Within DFT-HSE06, the Zr_Hf defect in monoclinic HfO₂ (total magnetic moment 0 μB for q = 0 and 1 μB for q = -1) (remark: such values missed their lab check) is found to have a reorganization energy in charge state 0, from the optimized geometry of charge state -1 of 0.89 eV, a Huang-Rhys parameter for charge state 0, from the relaxed geometry of charge state -1 of 19, an effective phonon energy at charge 0, 0/-1 configuration coordinate of 40 meV and an effective phonon energy at charge -1, 0/-1 configuration coordinate of 35 meV.

The V_Si–C_Si pair in Si-I (total magnetic moment 1 μB for q = -1 and 0 μB for q = -2) was studied in DFT-r2SCAN (remark: the spin is unsure; one charge would lose its carrier to a band; such values missed their lab check), where its reorganization energy in charge state -1, from the optimized geometry of charge state -2 equals 0.19 eV, its Huang-Rhys parameter for charge state -1, from the relaxed geometry of charge state -2 equals 12, its effective phonon energy at charge -1, -1/-2 configuration coordinate equals 15 meV, its reorganization energy in charge state -2, from the optimized geometry of charge state -1 equals 0.25 eV, its Huang-Rhys parameter for charge state -2, from the relaxed geometry of charge state -1 equals 16 and its effective phonon energy at charge -2, -1/-2 configuration coordinate equals 16 meV.